{"compound": "zinc-blende carborundum", "system": "Au in an interstitial position, chemical potentials referenced to the elemental phases", "method": "rev-vdW-DF2 with HSE06 band edges", "remark": "a lower state may be missing; not checked against measurements", "defect formation energy E^f for a mid-gap Fermi level [eV]": 9.21, "preferred defect charge q with the electron chemical potential at mid-gap [e]": 1}